non-crystalline SiO2 carrying 4.1 Si-CH3 moieties per nm², etch step (*O)3Si(CH3) + HF(g) + H2O(g) → (*O)2SiF(CH3) + *OH + H2O(g) (HF breaking the Si-O back bond, with H2O as the proton's relay), Si site with initial Si-O bond lengths of 1.62, 1.64 and 1.67 Å and Si-C of 1.85 Å, cleavage of the 1.62 Å bond, 1.45 nm² surface cell; transition-state theory on HSE06-D3(BJ)//r2SCAN+rVV10 with a ωB97M-V cluster correction (remark: r2SCAN+rVV10 missed its lab check on barriers; may include the release of crowding strain; one patch of a glass that a learned potential made; one site of one small amorphous model); log10 of the elementary-step rate constant in s⁻¹ from the adsorbed state at T = 25 °C: -5.2; log10 of the elementary-step rate constant in s⁻¹ from the adsorbed state at T = 250 °C: 1.6; log10 of the elementary-step rate constant in s⁻¹ from the adsorbed state at T = 600 °C: 5.1
Si(111) saturated with one H on every outermost Si atom, reaction Si-H* + Hf(NEtMe)4 → Si-Hf(NEtMe)3* + HNEtMe (ligand exchange on a hydrogen-ended surface), 1.15 nm² surface cell; transition-state theory on HSE06-D3(BJ)//r2SCAN+rVV10 with a ωB97M-V cluster correction (remark: not checked against measurements; crowded by its periodic images; the products lie above the transition state); log10 k_ads→TS (k in s⁻¹) at 100 °C: 1.9; log10 k_ads→TS (k in s⁻¹) at 200 °C: 4.2; log10 k_ads→TS (k in s⁻¹) at 300 °C: 5.7; log10 k_ads→TS (k in s⁻¹) at 400 °C: 6.8
Si0.5Ge0.5(100)-(2×1), with one H on each dimer atom, etch step (*Si)Si(OH)3 + H2O(g) + H2O(g) → *SiH + H2O(g) + Si(OH)4(g) (H2O breaking the last Si-Si back bond, with a second H2O as the proton's relay; once the site has reacted with 2 H2O), at the Si that starts bonded to O at 1.63, O at 1.64, O at 1.65 and Si at 2.36 Å, whose 2.36 Å bond breaks, 1.22 nm² cell; transition-state theory on HSE06-D3(BJ)//r2SCAN+rVV10 with a CCSD(T) cluster correction (remark: r2SCAN+rVV10 missed its lab check on barriers; one random arrangement of the alloy); log10 of the elementary-step rate constant in s⁻¹ from the adsorbed state at T = 25 °C: -5.9; log10 of the elementary-step rate constant in s⁻¹ from the adsorbed state at T = 250 °C: 1.9; log10 of the elementary-step rate constant in s⁻¹ from the adsorbed state at T = 600 °C: 6.0
β-Si3N4(0001) bearing 6.0 NH2 groups and 6.0 NH groups per nm², reaction N-H* + Ti(NMe2)4 → N-Ti(NMe2)3* + HNMe2 (first ligand exchange), 1.50 nm² surface cell; transition-state theory on ωB97M-V//r2SCAN+rVV10 (remark: r2SCAN+rVV10 missed its lab check on barriers); log10 k_ads→TS (k in s⁻¹) at 100 °C: -4.2; log10 k_ads→TS (k in s⁻¹) at 200 °C: -0.6; log10 k_ads→TS (k in s⁻¹) at 300 °C: 1.7; log10 k_ads→TS (k in s⁻¹) at 400 °C: 3.4